Computed values

We ran r2SCAN on the recoil ejection of HF from the surface of initially bare Ge(100), with buckled dimers (p(2×2)), then modified (added HF: 6.3 per nm²) (kick along the outward normal to the group HF as a whole, which has no covalent bonds to the surface and whose F is outermost, 1.28 nm² cell at 0 K) and found that its pre-kick F-H bond length in the group is 0.98 Å, its H-F distance at its nearest contact with the surface (before the kick) is 1.46 Å, its Σq_Bader of the group before the kick is 0.00 e and its Bader charge on the kicked F atom before the kick is -0.79 e.